At the PBEsol level, the band of the Si-O stretch of O bonded to Hf and Si (mixed with the symmetric Hf-O stretch of O bonded to Hf and Si; the higher in wavenumber of 2 such; one mode per cell) at the reacting site after the step Hf-O-H* + SiH3(NiPr2) → Hf-O-SiH3* + HNiPr2 (earlier: HfCl4 binds at O-H and loses Cl as HCl, then H2O replaces the grafted group's Cl with OH, releasing HCl (three times)) on α-cristobalite SiO2(101) with 4.9 single silanols per nm² (1.6 nm² cell) (remark: such values missed their lab check in r2SCAN+rVV10; the product may have lower forms) shows an ω_harm of 1049 cm⁻¹.